compound & system & theory & remark & vacuum level shift relative to the unmodified surface, referenced to the electrostatic potential deep in the slab [eV] \\
\hline
initially clean amorphous InGaZnO4 after adsorption of 12.0 HF/nm² & in-plane supercell area: 1.16 nm2 & r2SCAN+rVV10 & a rebuilt layer, which a real surface needn't reach; one patch of a glass that a learned potential made & 0.92 \\